DFT results

We ran RPBE on a 2D sheet of ordered InTe0.5S0.5 (remark: doubtful: it includes the strain energy of another functional's geometry) and found that its energy of mixing from InTe and InS as such sheets is 11.87 meV/atom.